Calculated properties

Zr3Te4Se2 [Cm] by rVV10 => bulk modulus K 29 GPa